Q: What does r²SCAN give for Y2HfSi2 in P4/mbm?
A: The interband contribution to ε_2 at 3 eV is 12 and the interband contribution to ε_2 at 5 eV is 9.9.

Task: estimate the r²SCAN result for HfSr2O4 in Pbam.
Answer: shear modulus G 63.0 GPa, Young's modulus E 161 GPa, Poisson ratio 0.28, theoretical density 6.68 g/cm^3, bulk modulus of elasticity 121 GPa and universal elastic anisotropy (A_U) 0.46

Q: What does HSE give for Sn2ZnO5 in Cmcm?
A: The theoretical E_g^dir is 2.97 eV, the theoretical electronic band gap E_g with SOC included is 2.75 eV and the theoretical smallest same-k valence-to-conduction gap with SOC is 2.98 eV.

Q: What does r²SCAN give for Hf2ZnGa3 in Cmmm?
A: The real dielectric function ε_1(633 nm) is 5.9 and the absorptive part ε_2 of the complex permittivity for 633 nm light is 21.

Q: What does r²SCAN give for CuPd5Mg2 in Pbam?
A: The optical reflectivity R at 450 nm is 56 %, the optical reflectivity R at 550 nm is 56 %, the optical reflectivity R at 633 nm is 59 % and the optical reflectivity R at 650 nm is 60 %.

Task: estimate the r²SCAN result for GaCu2Sc3 in P-3m1.
Answer: interband contribution to ε_2 at 3 eV 9.8 and interband contribution to ε_2 at 5 eV 11

Task: estimate the r2SCAN+rVV10 result for CrTa2SeS5 in Cm.
Answer: density of states at the Fermi level with spin-orbit coupling 0.37 per eV per atom

Q: What does r2SCAN+U give for Co2CaO4 in Cmcm?
A: The effective mass of electrons along the crystallographic a axis is 7.8 m_e and the m_e*[001] is 36 m_e.

Q: What does r²SCAN give for Ga3CoY in Pm-3m?
A: The PDOS(E_F) of yttrium 4d orbitals per eV per atom of Y is 0.26, the PDOS(E_F) of cobalt 3d orbitals per eV per atom of Co is 0.83, the PDOS(E_F) of gallium 4s orbitals per eV per atom of Ga is 0.041 and the PDOS(E_F) of gallium 4p orbitals per eV per atom of Ga is 0.14.

Q: What does r²SCAN give for RhKCs2OF5 in I4mm?
A: The average volume per atom is 18.6 A^3/atom.

Q: What does r²SCAN give for CaCuTi(PO4)3 in R3c?
A: The shear modulus G is 60.3 GPa, the Young's modulus E is 157 GPa, the Poisson ratio is 0.30, the theoretical density is 3.20 g/cm^3, the bulk modulus of elasticity is 132 GPa and the universal elastic anisotropy (A_U) is 0.03.

Task: estimate the r²SCAN result for HoTb2Li3Se6 in C2/m.
Answer: conduction-band effective mass 0.44 m_e

Task: estimate the r²SCAN result for Zn2CoLa8 in C2/m.
Answer: ⟨V_Bader⟩(La) 30.2 Å³, ⟨V_Bader⟩(Co) 29.2 Å³ and ⟨V_Bader⟩(Zn) 30.9 Å³

Task: estimate the r²SCAN result for Ti4TaCo in Cmmm.
Answer: heat of formation -0.04 eV per atom

Q: What does r2SCAN+rVV10 shifted to the HSE06 gap give for Al2InNaBr8 in P-3m1?
A: The refractive index in the long-wavelength limit is 1.75, the ion-clamped dielectric constant is 3.05, the refractive index n (λ = 589 nm) is 1.79, the static electronic birefringence is 0.030, the birefringence (λ = 589 nm) is 0.032 and the V_d is 24.

Task: estimate the r2SCAN + SOC result for TiCuNaO3 in Pnma.
Answer: spin splitting ΔE_VB 0.00 meV, valence-band spin-splitting strength α_v 0.00 eV Å, spin splitting of the conduction band 0.00 meV and spin-splitting coefficient α_CB 0.00 eV Å

Q: What does r²SCAN give for WTiC in P21/c?
A: The density of electronic states at ε_F is 0.25 per eV per atom.

Task: estimate the HSE result for Mn4YSe8 in R-3m.
Answer: theoretical energy gap 0.00 eV

Q: What does r2SCAN+rVV10 give for Bi2RuZr3Y3 in P-62m?
A: The theoretical electronic band gap E_g with SOC included is 0.00 eV.

Task: estimate the r²SCAN result for NaVP2S6 in Fdd2.
Answer: average partial charge on sodium by Bader partitioning 0.88 e, average partial charge on vanadium by Bader partitioning 1.55 e, average partial charge on phosphorus by Bader partitioning 1.31 e and average partial charge on sulfur by Bader partitioning -0.84 e

Task: estimate the r²SCAN result for Zn3Y2 in Cmcm.
Answer: magnetisation μ_0M 0.046 T and electron spin polarisation at ε_F 21 %

Task: estimate the r2SCAN+U result for VKCs2F6 in R-3m.
Answer: heat of formation -3.20 eV per atom

Task: estimate the r²SCAN result for Ni3Ho2Si5 in Ibam.
Answer: interband contribution to ε_2 at 0.5 eV 62, interband contribution to ε_2 at 0.75 eV 44, interband contribution to ε_2 at 1 eV 37, interband contribution to ε_2 at 1.25 eV 28, interband contribution to ε_2 at 1.5 eV 21 and interband contribution to ε_2 at 2 eV 18

Task: estimate the r²SCAN result for Sn4Cu3PtSr2 in P-4m2.
Answer: optical reflectivity R at 450 nm 42 %, optical reflectivity R at 550 nm 51 %, optical reflectivity R at 633 nm 64 % and optical reflectivity R at 650 nm 65 %

Q: What does r2SCAN+U give for NaFe3S2O14H6 in C2?
A: The absolute value of eQV_zz/h at the sulfur nucleus is 2.59 MHz and the position of the highest-frequency peak in the sulfur NQR spectrum is 1.30 MHz.

Task: estimate the r²SCAN result for Ga8Ag2Cu3 in P2/m.
Answer: hyperbolic window width 0.00 eV and average interband contribution to Im(ε) in the 800–2500 nm range 56

Q: What does HSE give for Ga2AuNiTe4 in I-4?
A: The theoretical energy gap is 0.79 eV.

Task: estimate the r2SCAN+rVV10 result for LiBC2O4F2·2H2O in P21/c.
Answer: elastic constant C44 13.7 GPa, elastic constant C55 8.0 GPa, elastic constant C66 10.9 GPa, elastic constant C15 3.9 GPa, elastic constant C25 5.5 GPa and elastic constant C35 -4.3 GPa

Task: estimate the r2SCAN+rVV10 result for the 119Sn Mössbauer parameters of Sn2InNaI6 in R3.
Answer: mean isomer shift δ with respect to CaSnO3 or SnO2 3.95 mm/s

Task: estimate the r²SCAN result for RhYGe3 in I4mm.
Answer: average interband contribution to Im(ε) in the 800–2500 nm range 29

Task: estimate the r2SCAN+rVV10 result for PuMgNa2Te4 in P2/m.
Answer: electron DOS mass m_de 7.0 m_e, N_c at 300 K 4.7e+20 per cm³, ΔE to next CB (same spin) 0.02 eV, effective mass (holes) 2.0 m_e, DOS effective mass m*_DOS (holes) 3.4 m_e and effective density of states in the valence band at 300 K 1.6e+20 per cm³

Q: What does r²SCAN give for AlGa4Ag in C2/c?
A: The unscreened Drude plasma frequency ħω_p is 7.33 eV, the lowest principal unscreened plasma frequency is 6.52 eV, the lowest plasmon energy ħω_pl is 13.55 eV, the Q_LSP (−ε′/ε″) at 633 nm is 1.3, the opaque-surface solar absorptance α_sol is 15 % and the light transmittance τ_v of a 10 nm layer is 11 %.